Simulation summary

r2SCAN meta-GGA gives monoclinic Ca8Ir2Pt (Cm) an electrons per atom (filled shells, Ir 5d) of 8.9, a band centre from the Fermi level (filled shells, Ir 5d) of -1.87 eV, an electrons per atom (filled shells, Pt 5d) of 9.6 and a band centre from the Fermi level (filled shells, Pt 5d) of -2.88 eV. r2SCAN shifted to the HSE06 gap predicts that trigonal AcZrRuO6 (P312) has a refractive index at long wavelengths of 2.18, an electronic permittivity of 4.73, a refractive index at 589 nm of 2.28, a birefringence at long wavelengths of 0.070, a birefringence at 589 nm of 0.069 and a Abbe number of 12.